Ca2MnIr4Ge3 [P-4m2] by r²SCAN → density of states at the Fermi level with spin-orbit coupling 0.38 per eV per atom